DFT results

DFT (r2SCAN) gives a Cd substitutional on Ga (Cd(Ga)) in β-gallium(III) oxide (6-fold O-coordinated Ga site, mean distance 2.00 Å, total magnetic moment 2 μB for q = +1 and 1 μB for q = 0) (remark: the host also self-traps holes; such barriers missed their lab check, and real ones can be far lower) a classical hole capture barrier at charge 0 from the configuration coordinate diagram of 0.10 eV. hybrid DFT (HSE06) predicts that a H–vacancy defect pair (H(i)–Va(N)) in β-silicon nitride (N site in a shell of 3 Si, mean radius 1.73 Å, charge states +1 and 0 with net moments of 1 μB and 0 μB respectively, the 0 state being metastable) (remark: one charge is never the lowest (negative U); from an extrapolated curve; such barriers missed their lab check, and real ones can be far lower) has a classical thermal barrier for electron capture from the 1D configuration-coordinate model, starting charge state +1 of 1.37 eV. DFT (r2SCAN) predicts that Os on Ti's site in rutile TiO2 in P42/mnm (net spin 1 μB at charge -1 and 0 μB at charge -2) (remark: the spin is unsure; depends on the cell's size; the host also self-traps holes; such barriers missed their lab check, and real ones can be far lower) has a classical hole capture barrier at charge -2 from the configuration coordinate diagram of 2.36 eV and a Marcus barrier for hole capture in charge state -2 of 1.91 eV. hybrid DFT (HSE06) gives Cd on Ga's site next to a vacancy of Ga in wurtzite GaN in P63mc (net spin 2 μB at charge -2 and 1 μB at charge -3) (remark: the pair isn't bound at some charges; the carrier changes its orbital on the way; from an extrapolated curve; such barriers missed their lab check, and real ones can be far lower) a classical thermal barrier for electron capture from the 1D configuration-coordinate model, starting charge state -2 of 0.08 eV. HISS gives a H–Zn defect pair (H(i)–Zn(Al)) in corundum (aluminum oxide) (μ_tot(q = 0) = 0 μB, μ_tot(q = -1) = 1 μB, q = -1 in a metastable atomic configuration) (remark: one charge is never the lowest (negative U); one vibration describes it poorly; from an extrapolated curve; such barriers missed their lab check, and real ones can be far lower) a classical thermal barrier for electron capture from the 1D configuration-coordinate model, starting charge state 0 of 0.73 eV and an activation barrier for capture of an electron at charge 0, Marcus model of 0.49 eV. DFT (r2SCAN) predicts that a Re substitutional on Al (Re(Al)) in AlN (aluminum nitride) (μ_tot(q = +2) = 2 μB, μ_tot(q = +1) = 1 μB) (remark: from an extrapolated curve; such barriers missed their lab check, and real ones can be far lower) has a classical thermal barrier for electron capture from the 1D configuration-coordinate model, starting charge state +2 of 2.11 eV. DD-r2SCAN gives Sb on Y's site in cubic Y2O3 in Ia-3 (on the Y site with 6 O neighbours at a mean 2.28 Å, net spin 0 μB at charge 0 and 1 μB at charge -1, in a metastable form at charge 0) (remark: one charge is never the lowest (negative U); one vibration describes it poorly; such barriers missed their lab check, and real ones can be far lower) a classical thermal barrier for electron capture from the 1D configuration-coordinate model, starting charge state 0 of 0.05 eV and an activation barrier for capture of an electron at charge 0, Marcus model of 0.02 eV. hybrid DFT (HSE06) gives a La substitutional on Zr (La(Zr)) in ordered Hf0.5Zr0.5O2 in Pc, #7 (μ_tot(q = 0) = 1 μB, μ_tot(q = -1) = 0 μB) (remark: the same atoms are lower as another defect; such barriers missed their lab check, and real ones can be far lower) a classical thermal barrier for electron capture from the 1D configuration-coordinate model, starting charge state 0 of 1.35 eV. HISS predicts that a Mn substitutional on Zr (Mn(Zr)) in m-zirconium dioxide (μ_tot(q = 0) = 3 μB, μ_tot(q = -1) = 4 μB) (remark: the host also self-traps holes; such barriers missed their lab check, and real ones can be far lower) has a classical hole capture barrier at charge -1 from the configuration coordinate diagram of 0.13 eV and a Marcus barrier for hole capture in charge state -1 of 0.07 eV. DFT (r2SCAN) predicts that a F–Si defect pair (F(i)–Si(C)) in 4H-silicon carbide (at the h site of C, total magnetic moment 0 μ_B for q = +1 and 1 μ_B for q = 0, metastable configuration for q = +1) (remark: one charge is never the lowest (negative U); the carrier changes its orbital on the way; one vibration describes it poorly; such barriers missed their lab check, and real ones can be far lower) has a classical hole capture barrier at charge 0 from the configuration coordinate diagram of 0.02 eV. HISS gives substitutional Cu on the B site in cubic boron arsenide (total magnetic moment 1 μB for q = -1 and 0 μB for q = -2) (remark: from an extrapolated curve; such barriers missed their lab check, and real ones can be far lower) a classical hole capture barrier at charge -2 from the configuration coordinate diagram of 2.05 eV. HISS predicts that a Pt substitutional on In (Pt(In)) in InP (indium phosphide) (μ_tot(q = +1) = 2 μB, μ_tot(q = 0) = 3 μB) (remark: the spin is unsure; such barriers missed their lab check, and real ones can be far lower) has a classical thermal barrier for electron capture from the 1D configuration-coordinate model, starting charge state +1 of 1.77 eV, an activation barrier for capture of an electron at charge +1, Marcus model of 2.35 eV and a Marcus barrier for hole capture in charge state 0 of 0.03 eV. HISS gives a Mn substitutional on In (Mn(In)) in bixbyite indium(III) oxide (In site in a shell of 6 O, mean radius 2.18 Å, charge states +1 and 0 with net moments of 3 μB and 4 μB respectively, the 0 state being metastable) (remark: the carrier changes its orbital on the way; from an extrapolated curve; such barriers missed their lab check, and real ones can be far lower) a classical thermal barrier for electron capture from the 1D configuration-coordinate model, starting charge state +1 of 0.00 eV. HISS predicts that Zn on B's site in BN in F-43m (net spin 1 μB at charge 0 and 0 μB at charge -1) (remark: from an extrapolated curve; such barriers missed their lab check, and real ones can be far lower) has a classical hole capture barrier at charge -1 from the configuration coordinate diagram of 0.26 eV. DD-r2SCAN gives a vacancy–Zn defect pair (Va(Ga)–Zn(Ga)) in InGaZnO4 (IGZO) in P2/m, #10 (cation-ordered structure, total magnetic moment 0 μB for q = -2 and 1 μB for q = -3, metastable configuration at q = -2) (remark: one charge is never the lowest (negative U); may be a broken-symmetry spin state; the pair isn't bound at some charges; the carrier's state changes on the way, so the curve is extrapolated; the carrier changes its orbital on the way; from an extrapolated curve; such barriers missed their lab check, and real ones can be far lower) a classical thermal barrier for electron capture from the 1D configuration-coordinate model, starting charge state -2 of 0.06 eV. hybrid DFT (HSE06) predicts that a vacancy–Al defect pair (Va(O)–Al(Hf)) in baddeleyite-type hafnia (3-fold Hf-coordinated O site, mean distance 2.08 Å, total magnetic moment 0 μB for q = +1 and 1 μB for q = 0) (remark: from an extrapolated curve; such barriers missed their lab check, and real ones can be far lower) has a classical thermal barrier for electron capture from the 1D configuration-coordinate model, starting charge state +1 of 0.02 eV.